When orthorhombic Ta-Nb-Ni compound TaNb₃Ni₂ in Amm2, orthorhombic ((100) biaxial strain, ε_∥ = -2.4%, ε_⊥ = 0) is calculated with DFT (r2SCAN), the lowest q = 0 optical phonon frequency ν_opt (minus sign if imaginary) is 125.0 cm^-1.